First-principles data

PBE run on ScZr3N4 (Pm-3m), B substituting for N (BN) (next to 2 Sc and 4 Zr), 1 in 16 finished: a-axis lattice constant = 4.595 Å, mean dopant–neighbour distance over the 6 closest atoms = 2.305 Å, change in average atomic volume = 1.305 %
PBEsol run on Ni2Fe3 (P4/mmm), Co substituting for Fe (CoFe) (site 3 of 4), 8.33% Co finished: highest spin moment of any atom = 2.670 μB